First-principles data

formula & system & method & remark & result \\
\hline
originally adsorbate-free diamond(100) with rows of non-buckled dimers in 2×1 order, with 1.0 O nm⁻² added by adsorption & 1.01 nm² cell & r2SCAN+rVV10 & from a provisional projection; r2SCAN+rVV10's magnetism here may be an artefact & avg. ICOHP (C–C back bonds, intact), before modification, surface C binding 1 added O -12.84 eV; back-bond strength as mean ICOHP after modification, intact C–C bonds of surface C bonded to 1 added O -10.59 eV \\
the reaction C2H4* → CH2CH* + H* on W(110) & - & r2SCAN+rVV10//rev-vdW-DF2 & the same calculation in rev-vdW-DF2 missed its lab check & activation energy (Ea) relative to the adsorbed reactant state 0.33 eV; ETS relative to the gas-phase reactant -1.91 eV \\
hydroxylated monoclinic ZrO2(-111), with 4.5 bridging OH per nm² & reaction SiMe2(NMe2)2 → SiMe2(NMe2)* + NMe2* (SiMe2(NMe2)2 = bis(dimethylamino)dimethylsilane), 1.33 nm² cell & HSE06-D3(BJ)//r2SCAN+rVV10 & r2SCAN+rVV10 missed its lab check on barriers; a lower path may exist & saddle-point energy relative to the isolated reactants -0.02 eV \\
(110) silicon with HfO2 over an interlayer of SiO2 & O atom (bonded to 1 Si at 1.64 Å and 2 Hf at 2.11 to 2.20 Å; at the SiO2/HfO2 interface nearest the channel's lower face) in a stack & HSE06 ΔSCF & atoms' shifts narrowly missed their lab check; one small model of the interface & O 1s BE shift (vs. mean line inside the a-SiO2 on top of the channel) -0.43 eV \\
dimer-reconstructed Si(100)-(2×1) surface with each dimer atom capped by one H & etch step (*Ge)(*Si)(*SiH)SiH + H2O2(g) → (*Ge)(*Si)SiH(OH) + *SiH(OH) (H2O2 breaking the Si-Si dimer bond; Ge in place of one of the site's Si neighbours), 1.18 nm² cell & r2SCAN+rVV10 & - & zero-point energy contribution to the adsorption energy prior to reaction 0.03 eV; ZPE(product) − ZPE(separated reactants) 0.07 eV \\
gas-phase dissociative ionization e⁻ + InMe(iBu) → InMe⁺ + iBu + 2 e⁻ & - & ωB97M-V//ωB97X-D3(BJ) & not checked against measurements & reaction threshold energy from thermochemistry at 0 K 8.39 eV \\
the gas-phase dissociative ionization e⁻ + PtF2 → PtF⁺ + F + 2 e⁻ & - & r2SCAN-D4//ωB97X-D3(BJ) & not checked against measurements; a ground state's spin is unsure & reaction threshold energy from thermochemistry at 0 K 14.89 eV \\
Ti2InN MAX phase & r2SCAN structure & PBEsol + Boltzmann transport with a constant mean free path & not checked against measurements & transverse orbital magnetoresistance Δρ/ρ at Bλ = 100 T nm (averaged over three axes) 1.8 %; transverse orbital magnetoresistance Δρ/ρ at Bλ = 1000 T nm (averaged over three axes) 47 %; orbital Δρ/ρ (B ∥ I, three-axis average, Bℓ = 100 T nm) 0.53 %; orbital Δρ/ρ (B ∥ I, three-axis average, Bℓ = 1000 T nm) 9.3 % \\